r2SCAN run on a-In2O3–ZnO–Ga2O3–SnO2 (52.4 mol% In2O3, 29 mol% ZnO, 8.9 mol% Ga2O3, 9.7 mol% SnO2) (remark: a learned potential made the glass) finished: zero-frequency dielectric constant = 15.4
r2SCAN run on a-ZnO–SnO2–WO3 (47 mol% ZnO, 33 mol% SnO2, 20 mol% WO3) (remark: a learned potential made the glass) finished: zero-frequency dielectric constant = 14.2